DFT results

| formula | system | theory | separation of the aluminum and carbon atoms between which the reaction forms a bond [Å] | Al–C Mayer BO (bond made in the reaction) |
|---|---|---|---|---|
| product adduct in the gas-phase ligand-exchange reaction of Mo(CH2CHCH2)4 with AlH3 to give MoH(CH2CHCH2)3 and AlH2(CH2CHCH2) | singlet | ωB97X-D3(BJ) | 1.98 | 1.06 |
| reactant complex of the gas-phase ligand exchange Pt(CH3)2(cod) + Al(CH3)2Cl → Pt(CH3)(cod)Cl + Al(CH3)3 | singlet; cod: 1,5-cyclooctadiene | ωB97X-D3(BJ) | 2.88 | 0.10 |